Calculated properties

Within r²SCAN+rVV10, tetragonal Bi₂OS₂ (space group P4/nmm, No. 129) is found to have a magnetization M of 0.0 μB per atom.
tetragonal TiCuSiAs (space group P4/nmm, No. 129) was studied in r²SCAN+rVV10, where its magnetization M equals 0.0 μB per atom.
tetragonal PbC₄O₄ (space group P4/mmm, No. 123) was studied in r2SCAN meta-GGA, where its magnetization M equals 0.0 μB per atom.
Within r²SCAN+D4, trigonal Bi₂PtTe₂Se₃ (space group P3̄m1, No. 164) is found to have a magnetization M of 0.0 μB per atom.
Nb3N4 (space group P63/m) was studied in r2SCAN meta-GGA, where its magnetization M equals 0.0 μB per atom.
Within r²SCAN+rVV10, IBr (space group Cmcm) is found to have a magnetization M of 0.0 μB per atom.
rhombohedral Mg₂Pd₅HgTl₂ (space group R3̄m, No. 166) was studied in r2SCAN meta-GGA, where its magnetization M equals 0.0 μB per atom.
Within r2SCAN meta-GGA, BaNb4O6 (space group P4/mmm) is found to have a magnetization M of 0.0 μB per atom.
Within r2SCAN meta-GGA, Mg2RuAl (space group F-43m) is found to have a magnetization M of 0.0 μB per atom.
Within r2SCAN meta-GGA, NaSrBe2Ge2 (space group P63/mmc) is found to have a magnetization M of 0.0 μB per atom.
hexagonal MgRh₃B₄ (space group P6₃/m, No. 176) was studied in r2SCAN meta-GGA, where its magnetization M equals 0.0 μB per atom.
tetragonal CaZrF₆ (space group P4₂/mcm, No. 132) was studied in PBE0, where its magnetization M equals 0.0 μB per atom.
Within r²SCAN+rVV10, hexagonal MoO₃ (space group P6₃/m, No. 176) is found to have a magnetization M of 0.0 μB per atom.
Within r2SCAN meta-GGA, tetragonal NaAu₄Zn₄ (space group P4/mbm, No. 127) is found to have a magnetization M of 0.0 μB per atom.
trigonal ScHg₄H₃ (space group P3m1, No. 156) was studied in r²SCAN+rVV10, where its magnetization M equals 0.0 μB per atom.
Within r2SCAN meta-GGA, tetragonal AcGaO₃ (space group I4/mcm, No. 140) is found to have a magnetization M of 0.0 μB per atom.
Within r²SCAN+rVV10, orthorhombic Na₂Te₂ (space group Pbam, No. 55) is found to have a magnetization M of 0.0 μB per atom.
ternary skutterudite Ge3Ir2S3 (space group R-3) was studied in r2SCAN meta-GGA, where its magnetization M equals 0.0 μB per atom.
trigonal ScBeAsSe (space group P3m1, No. 156) was studied in r2SCAN meta-GGA, where its magnetization M equals 0.0 μB per atom.
monoclinic Li₄WO₅ (space group Cm, No. 8) was studied in r²SCAN+U, where its magnetization M equals 0.0 μB per atom.
hexagonal TcSi (space group P6̄m2, No. 187) was studied in DFT (PBEsol), where its magnetization M equals 0.0 μB per atom.
rhombohedral Lu₂PtH₂Se (space group R3m, No. 160) was studied in r²SCAN+D3, where its magnetization M equals 0.0 μB per atom.
monoclinic TlSbAs₄S₂ (space group Pc, No. 7) was studied in r²SCAN+rVV10, where its magnetization M equals 0.0 μB per atom.
MoPSe2 (space group P-3m1) was studied in r²SCAN+D4, where its magnetization M equals 0.0 μB per atom.
Within r2SCAN meta-GGA, trigonal ScZn₂Ga₃ (space group P3̄m1, No. 164) is found to have a magnetization M of 0.0 μB per atom.
Within r2SCAN meta-GGA, orthorhombic IrOsO₄ (space group Cmmm, No. 65) is found to have a magnetization M of 0.0 μB per atom.
CsLiHfF6 (space group P312) was studied in r2SCAN meta-GGA, where its magnetization M equals 0.0 μB per atom.
orthorhombic Sr₃Ag₂O₆ (space group Pmmm, No. 47) was studied in r2SCAN meta-GGA, where its magnetization M equals 0.0 μB per atom.
PtGeS (space group R3m) was studied in r2SCAN meta-GGA, where its magnetization M equals 0.0 μB per atom.
Within r²SCAN+rVV10, CsSb4O6Cl (space group P6/mmm) is found to have a magnetization M of 0.0 μB per atom.
Within r2SCAN meta-GGA, hcp TcH is found to have a magnetization M of 0.0 μB per atom.
YSBr (space group Pmmn) was studied in r²SCAN+rVV10, where its magnetization M equals 0.0 μB per atom.